## PdYBC (space group P4/nmm)
DFT-r2SCAN results
formation enthalpy: -0.63 eV atom⁻¹

## ZrPd3In2 (space group P4/mmm)
DFT-r2SCAN results
formation enthalpy: -0.62 eV atom⁻¹

## In2BiCsCl6 (space group R3)
r2SCAN+rVV10 results
formation enthalpy: -1.34 eV atom⁻¹

## RhLiNaO3 (space group C2/m)
DFT-r2SCAN results
formation enthalpy: -1.49 eV atom⁻¹

## C8H8ClIO (space group P2_1/c)
r2SCAN+rVV10 results
formation enthalpy: -0.15 eV atom⁻¹

## CdCaBaSb2 (space group Cmc2_1)
r2SCAN+rVV10 results
formation enthalpy: -1.07 eV atom⁻¹

## Ga4Zn3Ba (space group P4/mmm)
DFT-r2SCAN results
formation enthalpy: -0.25 eV atom⁻¹

## Nb3La2O8S2 (space group Pnnm)
DFT-r2SCAN results
formation enthalpy: -3.00 eV atom⁻¹

## NpNiBa2S5 (space group Cmc2_1)
r2SCAN+rVV10 results
formation enthalpy: -1.83 eV atom⁻¹

## TlCdTeBr (space group P3m1)
r2SCAN+rVV10 results
formation enthalpy: -0.67 eV atom⁻¹

## MgVP2O7 (space group C2)
r2SCAN+U results
formation enthalpy: -2.66 eV atom⁻¹

## ZnRh8Cr2 (space group C2/m)
DFT-r2SCAN results
formation enthalpy: -0.13 eV atom⁻¹